Calculated properties

* cubic Pt4YGe12 (space group Im-3), pair: Ge Pt: a learned potential cost of the cheapest exchange of two atoms by a learned potential, in cells that it relaxed and DFT didn't 1.68 eV, height of the lowest other order in the smallest cells, or in any if it lies clearly below the crystal, by a learned potential, in cells that it relaxed and DFT didn't 97 meV per atom
* hexagonal Bi2ReZr3Hf3 (space group P-62m), pair: Hf Zr: a learned potential cost of the cheapest exchange of two atoms by a learned potential, in cells that it relaxed and DFT didn't 0.17 eV, height of the lowest other order in the smallest cells, or in any if it lies clearly below the crystal, by a learned potential, in cells that it relaxed and DFT didn't 20 meV per atom
* tetragonal Co2HfSi2 (space group I4/mmm), pair: Co Si: a learned potential cost of the cheapest exchange of two atoms by a learned potential, in cells that it relaxed and DFT didn't 2.57 eV, height of the lowest other order in the smallest cells, or in any if it lies clearly below the crystal, by a learned potential, in cells that it relaxed and DFT didn't 254 meV per atom
* NaSn2Sb2 (space group R-3m), pair: Sb Sn: a learned potential cost of the cheapest exchange of two atoms by a learned potential, in cells that it relaxed and DFT didn't 0.48 eV, height of the lowest other order in the smallest cells, or in any if it lies clearly below the crystal, by a learned potential, in cells that it relaxed and DFT didn't 47 meV per atom